Tb2FeCo2 (space group Immm) | DFT (r2SCAN) (remark: 4f moments left out) | largest atomic moment 2.76 μB | magnetisation 0.00 T | size of the spin polarisation at Fermi level 0.00 % | lead of parallel spins over the best other order -44 meV per magnetic atom